With r2SCAN+rVV10, we obtain for HgSnF$_{6}$ in R$\bar{3}$, no. 148 an average volume per atom of 14.5 Å^3/atom.